{"compound": "InGaZnO4 (amorphous)", "system": "In atom (bonded to 5 O; to 6 O without the defect; 2.42 Å from the defect) at an O vacancy (charge +2; the missing O was bonded to 1 In, 1 Ga and 2 Zn; nearest metals Zn at 2.2 Å, Zn at 2.4 Å, In at 2.4 Å, Ga at 3.0 Å and In at 3.6 Å)", "method": "r2SCAN meta-GGA", "remark": "such values missed their lab check, which had only other elements; a learned potential made the glass; includes a lasting rearrangement of the glass", "quadrupole coupling C_Q of ¹¹⁵In [MHz]": -227, "field-gradient asymmetry η": 0.68}